DFT results

Task: estimate the r2SCAN meta-GGA result for BaAuNiGa (R3m).
Answer: mean density of states in a window of roughly ±0.2 eV centred on EF 0.756 states/eV per atom, mean carrier speed at the Fermi energy 3.806 10⁵ m/s, Drude plasma energy ħω_p averaged over directions 4.043 eV, basal-plane Drude plasma energy ħω_p 4.667 eV, ωp ∥ c 2.341 eV and direction-averaged ρλ 14.17 10⁻¹⁶ Ω m²

Task: estimate the PET-OMat-S+D3(BJ) (machine-learned potential) result for BeZn₃Te₄ (#121).
Answer: volume per atom 26.4 Å^3/atom

Q: What does r2SCAN+D3(BJ) give for AgCN (#183)?
A: The calculated smallest direct gap is 2.542 eV.

Task: estimate the PET-OMAD-S (machine-learned potential) result for InGa₂Al₃As₄Sb₂ (#8) (+1.5% [100] uniaxial strain).
Answer: strain-induced change in total energy 1.418 meV/atom and uniaxial tensile stress (negative in compression) 1.171 GPa